Formula	Symmetry	Method	Computed E_onset − Eg [eV]	Threshold energy for direct absorption of 10 per micrometer [eV]	Direct absorption coefficient at 589 nm [per μm]	Ideal solar cell efficiency for a 0.5 μm thick absorber with direct absorption only [%]
KLi2Np3S8	R3m	r²SCAN+rVV10 shifted to the HSE06 gap	0.07	1.62	13	31.1
LaAsP	P21/c	r²SCAN shifted to the HSE06 gap	0.94	1.49	24	3.0